First-principles data

## TiZrMg2O6 (I4mm, tetragonal), at 5 gigapascals
SevenNet-0 (machine-learned potential) results
enthalpy relative to the P4/mmm structure: -261.9 meV/atom

## PZT 50/50 (I4mm, tetragonal), at 5 gigapascals
DFT (PBE) results
enthalpy relative to the P4/mmm structure: -27.48 meV/atom